Computed values

Compound	Symmetry	Method	Remark	ΔEf [eV per atom]	measured
GaB3P2Sb2	Amm2	HSE06	doubtful: it includes the strain energy of another functional's geometry	0.15	-
TiZrCN	P4mm, No. 99	HSE06	doubtful: it includes the strain energy of another functional's geometry	-1.42	-
Ca2Ni3PdGe2P2	C2, No. 5	r2SCAN	-	-0.76	-
Co3CuInSb	P3m1, No. 156	vdW-DF-cx	-	0.19	-
Hf3As4	C2/m, No. 12	PBEsol	-	-0.83	-
Ru2Co3Ga	Cmmm, No. 65	r²SCAN-L	doubtful: it includes the strain energy of another functional's geometry	0.09	-
La4Ti3O12	R-3, No. 148	PBEsol	-	-3.46	-
La3AgO6	P2/m, No. 10	r2SCAN	-	-2.93	-
AgBiSe2	R3m, No. 160	PET-MAD-S 1.6 (machine-learned potential)	-	-0.17	AgBiSe2 (P-3m1): formation enthalpy = -94.1 kJ/mol (298 K, EMF)
BaPtO3	P63/mmc	WC	-	-1.71	-
HgCd5S2Te4	P3m1, No. 156	PET-OMat-S (machine-learned potential)	-	-0.42	-
HfNbCoSi2	I-4m2, No. 119	LDA	-	-0.25	-
NbRu2Ag	P4/mmm, No. 123	LDA	doubtful: it includes the strain energy of another functional's geometry	0.10	-
Hf4InGa	C2/m, No. 12	SevenNet-0 (machine-learned potential)	doubtful: it relaxed to a cell whose proportions differ from the given one's by over 8%	-0.27	-
Ta2Ru3	C2/m, No. 12	BEEF-vdW	doubtful: it includes the strain energy of another functional's geometry	-0.14	-
ZrNbTa2Ge2	P4mm, No. 99	PBEsol	-	-0.52	-
orthorhombic Sb2S3	-	PET-OMat-S+D3(BJ) (machine-learned potential)	-	-0.39	formation enthalpy = -36 kcal/mol (298 K)
MgZn4SSe4	R3m	r2SCAN	-	-0.98	-
La2Co2Ga	R-3m, No. 166	LDA	-	-0.17	-
Co2HfSi2	I4/mmm, No. 139	RPA@r²SCAN	-	-0.61	-
CuInSbSe4	Imma, No. 74	PBEsol+D3(BJ)	doubtful: it includes the strain energy of another functional's geometry	-0.24	-
TiSnPt2S8	P2/m, No. 10	revTPSS	doubtful: it includes the strain energy of another functional's geometry	-0.56	-
AlGeTe3	P-31m, No. 162	LDA	doubtful: it includes the strain energy of another functional's geometry	-0.22	-
WRu2Zn	Fm-3m, No. 225	AM05	-	-0.09	-